DFT results

At the LDA level, ordered SnS1.25Se0.75 (#160) (biaxial ε_∥ = -0.8%, (0001) plane) (remark: doubtful: the gap is so narrow that the bands may be inverted) shows an average electron effective mass of 0.29 m_e.
According to LDA, Cd5 Pb1 S2 Se4 (#8) (+0.75% [010] uniaxial strain) has an average electron effective mass of 0.18 m_e.
According to optB86b-vdW, ordered Hf0.25Zr0.75O2 (#47) (under 3 GPa pressure) has an average electron effective mass of 0.83 m_e.
At the r²SCAN+D3(BJ) level, Br2 Ca1 Cs1 I1 (#123) shows an average electron effective mass of 0.66 m_e.